thermal ALD Rh on Rh(111), pulse sequence [RhCl(PF3)2]2 → NH3 → H2, doses: 10 Pa for 2 s then 100 Pa for 10 s then 100 Pa for 10 s, with 5 s purges / a mean-field microkinetic model on rev-vdW-DF2 (worse than guessing on published processes) (remark: this model missed its lab check; self-limited growth) / net Rh growth per cycle at 100 °C 0.33 atoms/nm² / net Rh growth per cycle at 200 °C 4.3 atoms/nm² / net Rh growth per cycle at 300 °C 7.5 atoms/nm² / net Rh growth per cycle at 400 °C 8.2 atoms/nm²
thermal ALD of RhSi on Si-terminated MnP-type RhSi(011) (axes b < a < c) from Rh(acac)(CO)2, then SiH2I2, doses: 10 Pa for 2 s then 100 Pa for 10 s, with 5 s purges, acac: acetylacetonate / a mean-field microkinetic model on rev-vdW-DF2 (worse than guessing on published processes) (remark: this model missed its lab check; growth from the precursor alone may be false; the precursor already loosens a ligand as it lands; the model has no sink for the precursor's carbon, so any that stays limits growth; some by-products' volatility is assumed; no growth of RhSi, with solid SiO2 favoured; that may be false, as this functional puts deposition too far uphill) / net Rh growth per cycle at 200 °C 0.00 atoms/nm² / net Si growth per cycle at 200 °C 0.00 atoms/nm² / net Rh growth per cycle at 300 °C 0.00 atoms/nm² / net Si growth per cycle at 300 °C 0.00 atoms/nm²